Computed values

We ran r²SCAN+U on K$_{3}$CaNp$_{2}$O$_{9}$ (P3m1, no. 156) and found that its V/N is 15.6 Å^3/atom. When C$_{16}$H$_{16}$ClNO$_{3}$S (P2$_{1}$, no. 4) is calculated with r²SCAN+rVV10, the V/N is 9.9 Å^3/atom. We ran r²SCAN+rVV10 on C$_{11}$H$_{11}$F$_{3}$O$_{4}$ (C2, no. 5) and found that its V/N is 8.6 Å^3/atom. When TaNiIr$_{2}$ (P4/mmm, no. 123) is calculated with DFT-r2SCAN, the V/N is 14.1 Å^3/atom. We ran DFT-r2SCAN on ScMg$_{5}$Pd$_{6}$ (P2/m, no. 10) and found that its V/N is 16.1 Å^3/atom. When Sr2Pd2Si (C2/c) is calculated with DFT-r2SCAN, the V/N is 23.5 Å^3/atom. When BaHgPaBr$_{6}$ (P$\bar{3}$1c, no. 163) is calculated with r²SCAN+rVV10, the V/N is 42.0 Å^3/atom. When ZrMn5Al7 (Cm) is calculated with DFT-r2SCAN, the V/N is 14.9 Å^3/atom. We ran DFT-r2SCAN on SrLa$_{2}$Mg$_{9}$ (R$\bar{3}$m, no. 166) and found that its V/N is 28.2 Å^3/atom. We ran DFT-r2SCAN on Mg2RhIn2 (I41/amd) and found that its V/N is 21.1 Å^3/atom. We ran r²SCAN+U on Co3Mn(PO4)4 (Pm) and found that its V/N is 11.2 Å^3/atom. We ran r²SCAN+U+rVV10 on AgMoCl$_{6}$ (P$\bar{1}$, no. 2) and found that its V/N is 24.3 Å^3/atom.